According to GGA-PBEsol, AlTiC (P4/nmm) has a DOS within ~0.2 eV of E$_F$ of 0.499 states/eV per atom, a VRH shear modulus G of 35.94 GPa, a modulus of elasticity (Hill average) of 100.2 GPa, an elastic tensor component C$_{11}$ of 301.6 GPa, an elastic tensor component C$_{12}$ of 105.4 GPa and an elastic tensor component C$_{13}$ of 114.0 GPa. According to WC, PtLaGe$_3$ (I4mm) (uniaxial strain ε = +3% along [001]) has a DOS within ~0.2 eV of E$_F$ of 0.269 states/eV per atom. At the HSE level, AuNb (Pmma) (lattice parameters set to NbPt values) (remark: doubtful) shows a mean Fermi speed of 5.316 10⁵ m/s. According to r2SCAN+SOC, Bi$_2$Sr$_4$Rb$_3$KAs$_2$ (Imm2) has a m$_e$* of 0.21 m_0.